Computed values

Calculations on Co2NiCu3 in P3m1 with vdW-DF-cx yield a N(E) within ~0.2 eV of EF of 0.937 states/eV per atom, a near-EF spin polarization of -62.93 % and a largest local magnetic moment (spin contribution) of 1.568 μB.
Calculations on V5Mo in C2/m with PBEsol yield a N(E) within ~0.2 eV of EF of 1.408 states/eV per atom.
Calculations on the trigonal AuIn₂Pd(101̄0) surface in P3̄m1 (14.5 Å thick film) with r2SCAN yield a N(E) within ~0.2 eV of EF of 0.375 states/eV per atom.
With r2SCAN+rVV10, we obtain for orthorhombic AuNiSn₂ in Pmmn a N(E) within ~0.2 eV of EF of 0.396 states/eV per atom.
With r2SCAN, we obtain for the rhombohedral BiMg₃Y₄(112̄0) surface in R3̄m (5.3 Å thick film) a N(E) within ~0.2 eV of EF of 1.141 states/eV per atom.
Calculations on a (110)-oriented slab of MnRhZr₂ (thickness ~11 Å, Ni replacing the outermost Mn atoms) with PBEsol yield a N(E) within ~0.2 eV of EF of 0.559 states/eV per atom.
Calculations on the monoclinic CoNi₅Rh₄(110) surface in C2/m (10.5 Å thick film) with HSE06 (remark: doubtful: the run may have ended in a false, metastable or unconverged electronic or spin state) yield a N(E) within ~0.2 eV of EF of 0.348 states/eV per atom and a near-EF spin polarization of -34.96 %.
Calculations on the monoclinic Ag₄Cu(001) surface in C2/c (9.2 Å thick film) with PBEsol yield a N(E) within ~0.2 eV of EF of 0.315 states/eV per atom.